DFT results

HSE06 on r2SCAN geometries run on amorphous In-Ga-Zn-O (In:Ga:Zn = 1:2:1), O atom (neighbours Ga at 1.89 Å (which has 4 O), Ga at 1.92 Å (3 O), Ga at 1.98 Å (5 O); 2.08 Å from the defect) at an O vacancy holding one H (charge -1; as H on metal; the missing O was bonded to 3 Ga; nearest metals Ga at 1.4 Å, Zn at 2.0 Å, Ga at 2.3 Å, Zn at 3.0 Å and Ga at 3.2 Å) (remark: such values missed their lab check; a learned potential made the glass; metals trap two of the electrons, and in HSE06 such forms are almost never as stable as charge +1) finished: quadrupole coupling C_Q of ¹⁷O = 5.54 MHz, field-gradient asymmetry η = 0.50
LAK on r2SCAN geometries run on amorphous In-Ga-Zn oxide (In:Ga:Zn = 3:1:2), O atom (bonded to 3 In and 1 Zn at 2.08 to 2.26 Å), defect-free, quenched sample 3 (remark: such values missed their lab check; a learned potential made the glass) finished: quadrupole coupling C_Q of ¹⁷O = -2.64 MHz
HSE06 on r2SCAN geometries run on amorphous In-Ga-Zn-O (In:Ga:Zn = 1:1:2), O atom (bonded to 1 In and 3 Zn; 3.91 Å from the defect) at interstitial H (charge -1; as H on metal; nearest metals Ga at 1.6 Å, Zn at 2.1 Å, Ga at 2.6 Å, Zn at 2.7 Å and Ga at 3.1 Å) (remark: such values missed their lab check; a learned potential made the glass; usually not the lowest form at this charge) finished: quadrupole coupling C_Q of ¹⁷O = 2.41 MHz
r2SCAN meta-GGA run on a-In-Zn-O (cation ratio In:Zn = 1:1), O atom (bonded to 2 In and 1 Zn; to 1 In and 2 Zn without the defect; 2.36 Å from the defect) at interstitial H (charge -1; as H on metal; nearest metals Zn at 1.6 Å, In at 2.1 Å, In at 2.3 Å, Zn at 2.6 Å and Zn at 3.1 Å) (remark: such values missed their lab check; a learned potential made the glass; usually not the lowest form at this charge; includes a lasting rearrangement of the glass) finished: quadrupole coupling C_Q of ¹⁷O = 3.70 MHz, field-gradient asymmetry η = 0.41
HSE06 on r2SCAN geometries run on amorphous In-Ga-Zn oxide (In:Ga:Zn = 1:3:6), O atom (bonded to 1 Ga and 2 Zn; 1.78 Å from the defect) at interstitial H (charge +1; as a hydroxyl; nearest metals Zn at 2.4 Å, Zn at 2.5 Å, Zn at 2.5 Å, Zn at 2.6 Å and Ga at 2.8 Å) (remark: such values missed their lab check; a learned potential made the glass) finished: quadrupole coupling C_Q of ¹⁷O = -3.83 MHz
r2SCAN meta-GGA run on amorphous In-Ga-Zn-O (In:Ga:Zn = 4:2:3), O atom (bonded to 3 In and 1 Ga; 2.94 Å from the defect) at an O vacancy holding two H (charge +2; as one H on metal and a hydroxyl; the missing O was bonded to 3 In; nearest metals In at 2.0 Å, In at 2.2 Å, In at 2.2 Å, Ga at 3.0 Å and Zn at 3.1 Å) (remark: such values missed their lab check; a learned potential made the glass) finished: quadrupole coupling C_Q of ¹⁷O = 2.48 MHz, field-gradient asymmetry η = 0.34
r2SCAN meta-GGA run on amorphous InGaZnO₄ with a low mass density of 4.75 g cm⁻³, O atom (bonded to 2 Ga and 1 Zn; 3.48 Å from the defect) at interstitial H (charge +1; as a hydroxyl; nearest metals Zn at 2.5 Å, In at 2.6 Å, Ga at 2.6 Å, Zn at 2.6 Å and Zn at 2.8 Å) (remark: such values missed their lab check; a learned potential made the glass; includes a lasting rearrangement of the glass; the sign means little, as η is near 1) finished: quadrupole coupling C_Q of ¹⁷O = 4.05 MHz, field-gradient asymmetry η = 0.98
r2SCAN meta-GGA run on amorphous In-Ga-Zn-O (In:Ga:Zn = 1:3:2), O atom (bonded to 2 Ga and 1 Zn; 2.96 Å from the defect) at an O vacancy (charge 0; the missing O was bonded to 3 Ga; nearest metals Ga at 1.4 Å, Ga at 1.6 Å, Ga at 3.3 Å, Zn at 3.3 Å and Zn at 3.3 Å) (remark: such values missed their lab check; a learned potential made the glass) finished: quadrupole coupling C_Q of ¹⁷O = 5.36 MHz, field-gradient asymmetry η = 0.52
r2SCAN meta-GGA run on amorphous In-Ga-Zn-O (In:Ga:Zn = 10:1:1), O atom (bonded to 4 In; 3.86 Å from the defect) at interstitial H (charge +1; as a hydroxyl; nearest metals In at 2.5 Å, In at 2.6 Å, In at 2.6 Å, In at 2.9 Å and In at 3.1 Å) (remark: such values missed their lab check; a learned potential made the glass) finished: quadrupole coupling C_Q of ¹⁷O = -2.93 MHz, field-gradient asymmetry η = 0.53
LAK on r2SCAN geometries run on amorphous In-Ga-Zn oxide (In:Ga:Zn = 2:2:1), O atom (bonded to 3 In and 1 Zn; 3.79 Å from the defect) at interstitial H (charge +1; as a hydroxyl; nearest metals In at 2.4 Å, In at 2.6 Å, Ga at 2.7 Å, In at 3.1 Å and In at 3.3 Å) (remark: such values missed their lab check; a learned potential made the glass; includes a lasting rearrangement of the glass) finished: quadrupole coupling C_Q of ¹⁷O = -1.75 MHz
r2SCAN with semicore states run on a-In-Ga-O (cation ratio In:Ga = 2:1), O atom (bonded to 2 In and 2 Ga at 1.83 to 2.50 Å), quenched, defect-free, sample ID 2 (remark: such values missed their lab check; a learned potential made the glass) finished: quadrupole coupling C_Q of ¹⁷O = -3.13 MHz
LAK on r2SCAN geometries run on amorphous Ga-Zn oxide (Ga:Zn = 1:5), O atom (neighbours Zn at 1.92 Å (which has 4 O), Zn at 1.95 Å (4 O), Zn at 1.96 Å (4 O), Zn at 2.10 Å (3 O); 2.55 Å from the defect) at interstitial H (charge -1; as H on metal; nearest metals Zn at 1.7 Å, Zn at 2.0 Å, Zn at 2.2 Å, Zn at 3.0 Å and Ga at 3.2 Å) (remark: such values missed their lab check; a learned potential made the glass; usually not the lowest form at this charge) finished: quadrupole coupling C_Q of ¹⁷O = -2.29 MHz, field-gradient asymmetry η = 0.83